DFT results

compound & symmetry & case & functional & remark & formation energy E$_f$ [eV] & observed \\
\hline
Ti$_4$Co$_7$Ge$_6$ & Im$\bar{3}$m, cubic & neutral Ti$_{Co}$ center (6-fold site), supercell size: 34 atoms, reference: pure elements & GGA-PBEsol & doubtful: it includes the strain energy of another functional's geometry & 1.69 & - \\
hexagonal La2O3 & P-3m1 & neutral O vacancy (4-fold site), 30-atom cell, La-rich & GGA-PBE & doubtful: it includes the strain energy of another functional's geometry & 0.81 & - \\
barium disilicide (BaSi$_2$) & P6/mmm, hexagonal & neutral Si$_{i}$ center, barium-rich, 36 atoms/cell & PET-OMat-S (machine-learned potential) & - & 4.19 & - \\
HfTaSi$_2$ & R$\bar{3}$m, rhombohedral & neutral V$_{Si}$ center, supercell size: 28 atoms, reference: pure elements & GGA-PBEsol & - & 1.80 & - \\
InGa$_3$Al$_2$N$_6$ & Cm, monoclinic & neutral N$_{i}$ center, supercell size: 24 atoms, reference: pure elements & GGA-PBE & - & 3.90 & - \\
HfSnO$_4$ & P$\bar{4}$2$_1$m, tetragonal & neutral V$_{Hf}$ center, supercell size: 48 atoms, reference: pure elements & MACE-MPA-0 (machine-learned potential) & - & 16.72 & - \\
HfGe$_2$Si$_3$N$_8$ & C2, monoclinic & neutral V$_{Ge}$ center, supercell size: 28 atoms, reference: pure elements & GGA-PBEsol & - & 5.21 & - \\
Ta$_3$NbN$_4$O$_4$ & Cm, monoclinic & neutral V$_{O}$ center (site 4 of 4), supercell size: 36 atoms, reference: pure elements & r²SCAN & - & 6.08 & - \\
magnesium tantalate (MgTa$_2$O$_6$) & Pmn2$_1$, orthorhombic & neutral V$_{Ta}$ center, supercell size: 36 atoms, reference: pure elements & GGA-PBE & doubtful: it includes the strain energy of another functional's geometry & 17.07 & - \\
B-Nb2O5 & C2/c & neutral O vacancy (next to 3 Nb), 28-atom cell, O-rich & PW91 & doubtful: it includes the strain energy of another functional's geometry & 5.78 & - \\
MgZn$_2$O$_3$ & P1, triclinic & neutral V$_{Zn}$ center (site 1 of 4), supercell size: 24 atoms, reference: pure elements & MACE-MPA-0 (machine-learned potential) & - & 4.83 & - \\
beta-silicon nitride & P6$_3$/m, hexagonal & neutral H$_{i}$ center, silicon-rich, 42 atoms/cell & optB88-vdW & doubtful: it includes the strain energy of another functional's geometry & 3.90 & - \\
rock salt barium telluride & Fm$\bar{3}$m, cubic & neutral H$_{i}$ center, tellurium-rich, 32 atoms/cell & MACE-MPA-0 (machine-learned potential) & - & 0.70 & - \\
TiNbCN & R3m, rhombohedral & neutral V$_{N}$ center, supercell size: 28 atoms, reference: pure elements & MACE-MPA-0 (machine-learned potential) & - & 1.96 & - \\
ordered Ge$_{0.2}$Si$_{0.8}$ & Cm, monoclinic & neutral V$_{Si}$ center (site 2 of 5), silicon-rich, 30 atoms/cell & PET-MAD-S 1.6 (machine-learned potential) & - & 3.90 & - \\
gray tin (tin) & - & neutral V$_{Sn}$ center, supercell size: 32 atoms, reference: pure elements & GGA-PBEsol & - & 1.85 & Sn (white tin (tetragonal), I41/amd): vacancy formation energy = 0.52 eV (length measurements) \\